CCSD(T)//ωB97X-D3(BJ) run on the gas-phase dissociative ionization e⁻ + BH2(tBu) → BH2⁺ + tBu + 2 e⁻ (remark: not checked against measurements) finished: thermochemical threshold energy at 0 K = 12.31 eV
PBE0-D3(BJ)//ωB97X-D3(BJ) run on gas-phase electron-impact dissociative ionization e + TaBr2 → TaBr⁺ + Br + 2e (remark: not checked against measurements; a ground state's spin is unsure) finished: thermochemical threshold energy at 0 K = 11.81 eV
CCSD(T)//ωB97X-D3(BJ) run on the gas-phase ion-pair formation e⁻ + BH(NH2)2 → B(NH2)2⁺ + H⁻ + e⁻ (remark: not checked against measurements) finished: thermochemical threshold energy at 0 K = 9.67 eV
B2GP-PLYP-D3(BJ)//ωB97X-D3(BJ) run on H atom elimination from O2CH upon gas-phase electron capture to leave the CO2⁻ anion, parent molecule: the neutral radical of the formato ligand (remark: not checked against measurements) finished: thermochemical threshold energy at 0 K = -0.20 eV
r2SCAN-D4//ωB97X-D3(BJ) run on gas-phase dissociative electron attachment e⁻ + AlEtCl2 → AlCl2⁻ + C2H5 (remark: not checked against measurements) finished: thermochemical threshold energy at 0 K = 0.94 eV
r2SCAN-D4//ωB97X-D3(BJ) run on O⁻ production by DEA to gas-phase NbOCl with NbCl as the neutral fragment (remark: not checked against measurements) finished: thermochemical threshold energy at 0 K = 6.05 eV
PBE0-D3(BJ)//ωB97X-D3(BJ) run on gas-phase dissociative ionization e⁻ + MoCl4(NCMe) → MoCl3(NCMe) + Cl⁺ + 2 e⁻, NCMe: acetonitrile (remark: not checked against measurements) finished: thermochemical threshold energy at 0 K = 16.41 eV
ωB97M-V//ωB97X-D3(BJ) run on gas-phase dissociative electron attachment e⁻ + OtBu → tBu + O⁻, parent molecule: tert-butoxyl radical (remark: not checked against measurements) finished: thermochemical threshold energy at 0 K = 2.50 eV
PBE0-D3(BJ)//ωB97X-D3(BJ) run on dissociative ionization of gaseous Ni(CO)3 by electron impact to give Ni(CO)2 + CO⁺ + 2 e⁻ (remark: not checked against measurements) finished: thermochemical threshold energy at 0 K = 15.43 eV
PBE0-D3(BJ)//ωB97X-D3(BJ) run on dissociative electron attachment to gas-phase Mn(OAc)2 producing Mn(OAc)⁻ and OAc (remark: not checked against measurements) finished: thermochemical threshold energy at 0 K = 3.97 eV
PBE0-D3(BJ)//ωB97X-D3(BJ) run on gas-phase dissociative electron attachment e⁻ + AlBr3(SMe2) → AlBr2(SMe2)⁻ + Br (remark: not checked against measurements) finished: thermochemical threshold energy at 0 K = 2.72 eV
r2SCAN-D4//ωB97X-D3(BJ) run on gas-phase ion-pair formation e⁻ + B(OiPr)3 → B(OiPr)2⁺ + OiPr⁻ + e⁻ (remark: not checked against measurements) finished: thermochemical threshold energy at 0 K = 9.43 eV
r2SCAN-D4//ωB97X-D3(BJ) run on gas-phase dissociative ionization e⁻ + GaMe2F → GaMeF + CH3⁺ + 2 e⁻ (remark: not checked against measurements) finished: thermochemical threshold energy at 0 K = 13.10 eV
PBE0-D3(BJ)//ωB97X-D3(BJ) run on the gas-phase dissociative ionization e⁻ + SeO2Cl2 → SeOCl2⁺ + O + 2 e⁻ (remark: not checked against measurements) finished: thermochemical threshold energy at 0 K = 12.87 eV
ωB97M-V//ωB97X-D3(BJ) run on gas-phase dissociative ionization e⁻ + MoCl(PMe3)2 → MoCl(PMe3)⁺ + PMe3 + 2 e⁻ (remark: not checked against measurements) finished: thermochemical threshold energy at 0 K = 7.34 eV
r2SCAN-D4//ωB97X-D3(BJ) run on gas-phase dissociative ionization e⁻ + ZnMe(CH2tBu) → Zn(CH2tBu)⁺ + CH3 + 2 e⁻ (remark: not checked against measurements) finished: thermochemical threshold energy at 0 K = 9.68 eV
CCSD(T)//ωB97X-D3(BJ) run on electron-impact ion-pair formation from gas-phase BFCl2 giving BFCl⁺ and Cl⁻ (remark: not checked against measurements) finished: thermochemical threshold energy at 0 K = 9.47 eV
PBE0-D3(BJ)//ωB97X-D3(BJ) run on gas-phase dissociative ionization e⁻ + ZrCl3(OEt) → ZrCl3 + OEt⁺ (rearranged) + 2 e⁻ (remark: not checked against measurements) finished: thermochemical threshold energy at 0 K = 11.23 eV
PBE0-D3(BJ)//ωB97X-D3(BJ) run on gas-phase ion-pair formation e⁻ + Mo(EtCp)(CO) → Mo(CO)⁺ + EtCp⁻ + e⁻ (remark: not checked against measurements) finished: thermochemical threshold energy at 0 K = 8.83 eV
ωB97M-V//ωB97X-D3(BJ) run on gas-phase dissociative ionization e⁻ + BCl(OMe) → BCl + OCH3⁺ (rearranged) + 2 e⁻ (remark: not checked against measurements) finished: thermochemical threshold energy at 0 K = 11.17 eV
B2GP-PLYP-D3(BJ)//ωB97X-D3(BJ) run on gas-phase dissociative ionization e⁻ + GeCl3(OEt) → GeCl3⁺ + OEt + 2 e⁻ (remark: not checked against measurements; a structure keeps a stray imaginary mode) finished: thermochemical threshold energy at 0 K = 12.19 eV
PBE0-D3(BJ)//ωB97X-D3(BJ) run on gas-phase DEA channel (NbF5)2 + e⁻ → NbF5⁻ + NbF5 (remark: not checked against measurements) finished: thermochemical threshold energy at 0 K = -1.01 eV
B2GP-PLYP-D3(BJ)//ωB97X-D3(BJ) run on gas-phase dissociative ionization e⁻ + SnHEt2 → SnEt2 + H⁺ + 2 e⁻ (remark: not checked against measurements) finished: thermochemical threshold energy at 0 K = 15.45 eV
r2SCAN-D4//ωB97X-D3(BJ) run on dissociative electron attachment to gas-phase Ta(OH)4 producing Ta(OH)3⁻ and OH (remark: not checked against measurements) finished: thermochemical threshold energy at 0 K = 4.57 eV
CCSD(T)//ωB97X-D3(BJ) run on electron-induced loss of a singly charged bromine cation from gas-phase MoBr(CO)2 leaving neutral Mo(CO)2 and 2 free electrons (remark: not checked against measurements; a ground state's spin is unsure) finished: thermochemical threshold energy at 0 K = 15.40 eV
ωB97M-V//ωB97X-D3(BJ) run on gas-phase dissociative ionization e⁻ + SiH(NsBu2) → Si(NsBu2) + H⁺ + 2 e⁻ (remark: not checked against measurements) finished: thermochemical threshold energy at 0 K = 16.75 eV
PBE0-D3(BJ)//ωB97X-D3(BJ) run on gas-phase dissociative ionization e⁻ + W(SiMe3)F5 → WF5⁺ + SiMe3 + 2 e⁻ (remark: not checked against measurements) finished: thermochemical threshold energy at 0 K = 10.90 eV
CCSD(T)//ωB97X-D3(BJ) run on the gas-phase ion-pair formation e⁻ + BMe → B⁺ + CH3⁻ + e⁻ (remark: not checked against measurements) finished: thermochemical threshold energy at 0 K = 12.06 eV
ωB97M-V//ωB97X-D3(BJ) run on the gas-phase dissociative electron attachment e⁻ + GeH2(OMe)2 → GeH(OMe)2 + H⁻ (remark: not checked against measurements) finished: thermochemical threshold energy at 0 K = 2.71 eV
CCSD(T)//ωB97X-D3(BJ) run on the gas-phase ion-pair formation e⁻ + TiCpMe2 → TiCpMe⁺ + CH3⁻ + e⁻ (remark: not checked against measurements) finished: thermochemical threshold energy at 0 K = 8.81 eV
CCSD(T)//ωB97X-D3(BJ) run on electron-impact ion-pair formation from gas-phase GeHBr2 giving GeHBr⁺ and Br⁻ (remark: not checked against measurements) finished: thermochemical threshold energy at 0 K = 7.93 eV
ωB97M-V//ωB97X-D3(BJ) run on Cl⁻ production by DEA to gas-phase MoCl(NH2) with Mo(NH2) as the neutral fragment (remark: not checked against measurements; a structure keeps a stray imaginary mode) finished: thermochemical threshold energy at 0 K = 0.87 eV